We ran DFT-r2SCAN on Cr on Zr's site in monoclinic ZrO2 in P21/c (in its lowest form at each charge) (remark: the supercell may bias an open shell's anisotropy; not checked against measurements) and found that its linear strain dependence of the formation energy under in-plane biaxial tension on (001), defect charge -2, Fermi level pinned at the valence band edge is -131 meV/% and its formation energy strain slope, uniaxial tension ∥ [100], q = -2, E_F − E_VBM = 0 is -74 meV/%.
When the reaction MoO2Cl* → MoO2* + Cl* (further dissociation; following MoO2Cl2 → MoO2Cl* + Cl*; the grafted Mo is bonded to one N and one Ti of the surface) on bare TiN(100) (1.16 nm² cell) is calculated with RPBE//r2SCAN+rVV10 (remark: not checked against measurements; other bonds change too), the barrier height is 1.17 eV and the E_a,rev is 0.27 eV.
When a C atom (bonded to 3 H and C; one of 2 alike) of intact adsorbed acetone on uncovered (111) face of CoSi2 with a terminal silicon–cobalt–silicon trilayer (adsorbed at a surface density of 0.91 × 10¹⁴ per cm²) is calculated with PBEsol ΔSCF on r2SCAN+rVV10 geometries (remark: its lab check passed, but had no case like this; a bond of the surface opens), the C 1s XPS peak position on a Fermi-referenced binding-energy scale calibrated with one measured line is 284.21 eV.
We ran r2SCAN-D4//ωB97X-D3(BJ) on the gas-phase dissociative ionization e⁻ + MoCl6 → MoCl5 + Cl⁺ + 2 e⁻ (remark: not checked against measurements) and found that its reaction threshold energy from thermochemistry at 0 K is 14.73 eV.